Computed values

HSE06 gives K₂HgSnSe₄ [I4̄2m] (biaxially strained by +3% in the (001) plane, cell otherwise fixed) a lowest optical phonon at the zone centre (negative if imaginary) of 36.87 cm⁻¹.
LDA predicts that ordered Sn₀.₅Ge₀.₅ [P3m1] (remark: without LO-TO splitting) has a highest zone-center phonon of 239 cm⁻¹.
rVV10+SOC gives MgIrCuGa [F4̄3m] a lowest optical phonon at the zone centre (negative if imaginary) of 105.6 cm⁻¹.
r2SCAN gives ordered Hf₀.₅Zr₀.₅O₂ [Pc] ((001) biaxial strain, ε = -0.5%) an energy relative to the unstrained cell of 0.768 meV/atom and a mean in-plane stress, positive in tension of -2.200 GPa.
r2SCAN predicts that ScZr₂N [Cmmm] has a formation energy of -1.01 eV per atom.
WC predicts that LiYAl₄ [P3̄m1] has a density of states within about 0.4 eV of the Fermi level of 0.429 states/eV per atom.
HSE12s gives CaZrBi₂ [R3̄m] a density of states within about 0.2 eV of the Fermi level of 0.187 states/eV per atom, a mean Fermi velocity of 6.242 10⁵ m/s, a shear modulus (Hill average) of 29.96 GPa, a Young's modulus (Hill average) of 75.61 GPa, an elastic constant C11 of 91.11 GPa and an elastic constant C12 of 27.62 GPa.
HSE06 predicts that KRbGeAs₂ [Ima2] has a formation energy of -0.46 eV per atom.
HSE06 predicts that Sc₃As₂S [Immm] ((100) biaxial strain, ε = -1%) has a lowest optical phonon at the zone centre (negative if imaginary) of 118.9 cm⁻¹.
r2SCAN predicts that SrO₂ (strontium dioxide) [Pa3̄] has a static dielectric constant of 12.2.
HSE06 predicts that Rb2MnI5Br [I4mm] has a magnetic moment of 0.33 μB per atom.
HSE06 gives ordered Mg₀.₁₂₅Zn₀.₈₇₅S₀.₅Se₀.₅ [P3m1] a calculated smallest direct gap of 2.608 eV.
HSE06 predicts that TaRuCu₂ [I4/mmm] has a density of states within about 0.2 eV of the Fermi level of 0.331 states/eV per atom and a mean Fermi velocity of 4.975 10⁵ m/s.
GLLB-SC gives BaGeS2 [Pm] a hole mass (harmonic mean over directions) of 1.357 m_e.
SevenNet-0 (machine-learned potential) predicts that SrZrPbO₅ [P1̄] has a bulk modulus of 76 GPa.
HSE06 gives Sn₃As₂Se₆ [P3̄] a volume of 28.7 Å³ per atom.
r2SCAN gives YAP (yttrium monoaluminate) ((001) biaxial strain, ε = -0.8%) an energy relative to the unstrained cell of 1.552 meV/atom and a mean in-plane stress, positive in tension of -3.087 GPa.
vdW-DF-cx gives Na₃TaS₄ (sodium tetrathiotantalate) [I4̄2m] (remark: doubtful) a hole mass (harmonic mean over directions) of 2.232 m_e.
r2SCAN-L gives LaCuNiP₂ [I4̄m2] a density of states within about 0.2 eV of the Fermi level of 0.496 states/eV per atom.
HSE06 predicts that ScTaO₄ (scandium orthotantalate) [Cmc2₁] has a lowest optical phonon at the zone centre (negative if imaginary) of 39.79 cm⁻¹.
r2SCAN predicts that LiMgPtSb [F4̄3m] has a formation energy of -0.66 eV per atom.
HISS predicts that V₄N₃ [I4/mmm] has a calculated band gap of 0.00 eV.
LDA gives BaIr₂BP [I4mm] a density of states within about 0.2 eV of the Fermi level of 0.241 states/eV per atom.
mBEEF predicts that Ti₃Se [R3̄c] has a density of states within about 0.2 eV of the Fermi level of 1.241 states/eV per atom.